| Formula | Space group | System | Method | Electron affinity [eV] |
|---|---|---|---|---|
| Cs2NaVO4 | P21/m | (010) surface, 15.3 Å film | DFT (r2SCAN) | 1.35 |